hexagonal Ba2Mg2Sb2O (P63/mmc) by WC => theoretical band-gap energy 0.81 eV